## CeAl2Ge2 [P-3m1]
HSE06 results
remark: doubtful: the cells may be in different spin or electronic states, so their differences needn't come from the stated change
electronic density of states near the Fermi level (within about 0.4 eV): 0.595 states/eV per atom
spin polarization around the Fermi energy: 59.12 %
maximum atom-resolved spin moment: 1.051 μB

## tetragonal ordered Mg<sub>0.75</sub>Zn<sub>0.25</sub>La [P4/mmm]
SG4 results
electronic density of states near the Fermi level (within about 0.4 eV): 1.030 states/eV per atom

## tetragonal NaPoSe<sub>2</sub> [I4<sub>1</sub>/amd], Se<sub>Na</sub> (q = 0), supercell size: 32 atoms
HSE06 results
remark: doubtful
electronic density of states near the Fermi level (within about 0.4 eV): 0.186 states/eV per atom

## trigonal NbS [P3m1], vanadium on the Nb site, 1 in every 18 substituted
PBEsol results
electronic density of states near the Fermi level (within about 0.4 eV): 0.592 states/eV per atom

## Si11C [P3m1], Ge substituting for C, 1 in 4
HSEsol results
electronic density of states near the Fermi level (within about 0.4 eV): 0.057 states/eV per atom

## monoclinic Au<sub>8</sub>Cu<sub>4</sub>Bi [C2/m], Bi<sub>Au</sub> (q = 0) (site 2 of 4), supercell size: 26 atoms
HSE06 results
electronic density of states near the Fermi level (within about 0.4 eV): 0.288 states/eV per atom

## A15 Ta<sub>3</sub>Au, Hf<sub>Ta</sub>, 1 in every 24 substituted
SCAN+rVV10 results
remark: doubtful: the average over energy may be far from the value at the Fermi level itself, and can even change the other way
electronic density of states near the Fermi level (within about 0.4 eV): 1.037 states/eV per atom

## trigonal Y<sub>3</sub>Sc<sub>3</sub>IrTe<sub>2</sub> [P31m], N<sub>i</sub> (q = 0), supercell size: 27 atoms
PBEsol results
electronic density of states near the Fermi level (within about 0.4 eV): 0.878 states/eV per atom

## tetragonal La<sub>2</sub>Ni<sub>4</sub>GeP<sub>3</sub> [P4mm], P<sub>Ni</sub> (q = 0) (next to 2 Ge and 2 P), supercell size: 30 atoms
r2SCAN results
electronic density of states near the Fermi level (within about 0.4 eV): 0.432 states/eV per atom

## cubic V<sub>15</sub>Pt [Pm-3m]
optB88-vdW results
electronic density of states near the Fermi level (within about 0.4 eV): 1.367 states/eV per atom

## YAuAl [Pnma]
r2SCAN results
electronic density of states near the Fermi level (within about 0.4 eV): 0.475 states/eV per atom

## tetragonal La<sub>2</sub>Au<sub>3</sub>ZnGa<sub>4</sub> [P-4m2], La<sub>Ga</sub> (q = 0) (site 3 of 3), supercell size: 30 atoms
HSE06 results
electronic density of states near the Fermi level (within about 0.4 eV): 0.367 states/eV per atom

## CoCuIn2 [P6/mmm]
r2SCAN results
electronic density of states near the Fermi level (within about 0.4 eV): 0.360 states/eV per atom
spin polarization around the Fermi energy: -25.23 %
maximum atom-resolved spin moment: 1.647 μB

## rhombohedral InAlTe<sub>3</sub> [R3m], Sn<sub>Al</sub>, 1 in every 7 substituted
r²SCAN+SOC results
electronic density of states near the Fermi level (within about 0.4 eV): 0.241 states/eV per atom

## cubic K<sub>2</sub>TaSnO<sub>6</sub> [Fm-3m], Sn<sub>i</sub> (q = 0), supercell size: 30 atoms
HISS results
electronic density of states near the Fermi level (within about 0.4 eV): 0.087 states/eV per atom

## orthorhombic VFe<sub>2</sub>PdPt<sub>5</sub> [Fmm2]
r2SCAN results
remark: doubtful
electronic density of states near the Fermi level (within about 0.4 eV): 0.588 states/eV per atom
spin polarization around the Fermi energy: -43.53 %
maximum atom-resolved spin moment: 3.333 μB
VFe<sub>2</sub>Pd<sub>6</sub>–VFe<sub>2</sub>Pt<sub>6</sub> mixing energy (Fmmm endmembers as reference): -4.933 meV/atom

## hexagonal Nb<sub>3</sub>Te<sub>4</sub> [P6<sub>3</sub>/m], Sn<sub>Nb</sub>, 1 in every 12 substituted
HSEsol results
electronic density of states near the Fermi level (within about 0.4 eV): 0.300 states/eV per atom

## cubic WRh<sub>7</sub> [Fm-3m], B<sub>i</sub> (q = 0), supercell size: 32 atoms
PBEsol results
electronic density of states near the Fermi level (within about 0.4 eV): 1.050 states/eV per atom

## Ca2CuO3 [Immm], Ge substituting for Cu, 1 in 5
r2SCAN results
electronic density of states near the Fermi level (within about 0.4 eV): 0.169 states/eV per atom

## Ba2Ag4Sn3Bi [P-4m2], In substituting for Sn (4-fold site), 1 in 12
r2SCAN results
electronic density of states near the Fermi level (within about 0.4 eV): 0.437 states/eV per atom

## trigonal TaNb<sub>6</sub>MoC<sub>4</sub> [P3m1], Nb<sub>Mo</sub> (q = 0), supercell size: 48 atoms
HSE03 results
electronic density of states near the Fermi level (within about 0.4 eV): 0.312 states/eV per atom

## tetragonal Ca<sub>2</sub>ZnNAs [P4/mmm], Si<sub>As</sub>, 1 in every 6 substituted
PBEsol results
electronic density of states near the Fermi level (within about 0.4 eV): 0.125 states/eV per atom

## tetragonal LaGa<sub>2</sub>Al<sub>2</sub> [I4/mmm]
TM results
electronic density of states near the Fermi level (within about 0.4 eV): 0.425 states/eV per atom

## monoclinic Nb<sub>3</sub>B<sub>4</sub> [C2/m], Cl<sub>B</sub> (9-fold site), 1 in every 20 substituted
r²SCAN+rVV10 results
electronic density of states near the Fermi level (within about 0.4 eV): 0.307 states/eV per atom